Computed values

## AuCu₅Y₆ in Cmmm, no. 65
DFT (r2SCAN) results
interband imaginary permittivity ε″ at 3 eV: 6.1
interband imaginary permittivity ε″ at 5 eV: 8.4